Computed values

| crystal | theory | remark | activation barrier relative to the adsorbed reactant [eV] | transition-state level on the energy profile, with the gas-phase reactant as zero [eV] |
|---|---|---|---|---|
| reaction Al(CH3)2(Cp)* → Al(CH3)2* + (Cp)* on Al/Co-terminated CoAl(110) | optB88-vdW//rev-vdW-DF2 | the same calculation in rev-vdW-DF2 missed its lab check; a lower path, on which other bonds change too, may exist; further bonds break past the saddle | 0.18 | -1.37 |